Computed values

vdW-DF2 predicts that a neutral Si vacancy (next to 3 Pt, 5 Re and 1 Ru) in Re2RuPtSi2 [Pmn21] (24-atom cell, from the pure elements) (remark: doubtful: it includes the strain energy of another functional's geometry) has a formation energy of 0.28 eV.
LDA gives tetragonal aluminium antimonide(100) surface [I-4m2] (13.7 Å thin film) (remark: doubtful: it includes the strain energy of another functional's geometry) a surface energy of 0.58 J/m².
RPBE predicts that NiSi [Pmmn] has a formation energy of -0.40 eV per atom. Experiment gives NiSi (Pnma) a formation enthalpy of -20.6 kcal/mol, or -0.447 eV/atom (298 K).
PBE+D3(BJ) gives As(Se) in trigonal vanadium(IV) selenide [P-3m1] (doped at 1 in 16, biaxially strained by +1.5% in the (0001) plane) a density of states within about 0.4 eV of the Fermi level of 0.648 states/eV per atom, a spin polarisation near the Fermi level of -0.82 % and a largest spin moment on one atom of 0.721 μB.
PBEsol gives titanium-site vanadium (8-fold site) in hexagonal Ti5Ge3 [P63/mcm] (doped with 5% vanadium) a density of states within about 0.4 eV of the Fermi level of 0.725 states/eV per atom.
PET-OMAD-S (machine-learned potential) gives trigonal WSiC2 [P3m1] a volume of 11.5 Å³ per atom.
PET-OMat-S (machine-learned potential) gives monoclinic IrCoGeSi [P21] a shear modulus (Hill average) of 55.91 GPa, a Young's modulus (Hill average) of 147.6 GPa, a Poisson's ratio (Hill average) of 0.320, a longitudinal speed of sound in a polycrystal of 4.387 km/s, a transverse speed of sound in a polycrystal of 2.256 km/s and an elastic Debye temperature of 317.5 K.
PBEsol predicts that monoclinic sodium bisulfide(001) surface [P21/m] (11.6 Å thin film) has an ionization energy of 5.16 eV.
PBE predicts that trigonal Zr2NbC2N(10-10) surface [P-3m1] (11.2 Å thin film) (remark: doubtful: it includes the strain energy of another functional's geometry) has a surface energy of 3.25 J/m².
PBE+D3(BJ) predicts that a two-dimensional structure of monoclinic Sn2PtS2Se4 [Cm] (layer count 1) has an electron affinity of 4.67 eV.
r2SCAN gives InGaNAs [P3m1] a density of states within about 0.2 eV of the Fermi level of 0.261 states/eV per atom.
PET-OMat-S (machine-learned potential) gives tetragonal CaMnCoP2 [I-4m2] (remark: without LO-TO splitting) a highest zone-center phonon of 417 cm⁻¹.
PBE gives a neutral N vacancy (next to 6 W) in TaW2Mo2N5 [P-6m2] (40-atom cell, from the pure elements) a formation energy of -0.24 eV.
PBEsol gives the (001) surface of PdNi [C2/m] (4.3 Å film) a magnetic moment of 0.55 μB per atom.
PET-OMat-S (machine-learned potential) predicts that monoclinic MnFe2Ni3(001) surface [P2/m] (12.2 Å thin film) has a surface energy of 2.12 J/m².
LDA predicts that the (0001) surface of δ-Ni2Al3 [P-3m1] (9.8 Å film) has a surface energy of 1.91 J/m².
PBEsol predicts that Sc(Ti)^0 in rhombohedral ScTiH4 [R-3m] (24 atoms per supercell) has a density of states within about 0.4 eV of the Fermi level of 0.281 states/eV per atom.
PBEsol predicts that a neutral Se interstitial in GeSb2Se4 [R-3m] (28-atom cell, from the pure elements) has a formation energy of 1.57 eV.
r2SCAN+D4 predicts that CsCl-type potassium bromide has a calculated band gap of 4.83 eV. Experimentally, KBr (Fm-3m) has a band gap of 7.6 eV.
LDA predicts that tetragonal BSbO4(110) surface [I41/amd] (4.4 Å thin film) has an electron affinity of 6.80 eV.
SevenNet-0 (machine-learned potential) predicts that tetragonal Cd2SeS [P-4m2] has a volume of 28.1 Å³ per atom.
PET-OMat-S (machine-learned potential) gives rhombohedral SnGe4STe4 [R3m] a shear modulus (Hill average) of 17.56 GPa, a Young's modulus (Hill average) of 44.03 GPa, an elastic constant C11 of 68.10 GPa, an elastic constant C12 of 21.72 GPa, an elastic constant C13 of 21.02 GPa and an elastic constant C33 of 29.19 GPa.
PBE predicts that the (001) surface of CsAlBr4 [Pnma] (10.3 Å film) has a calculated band gap of 4.30 eV.
PW91 predicts that tetragonal NiCu2 [I4/mmm] has a mean Fermi velocity of 4.398 10⁵ m/s.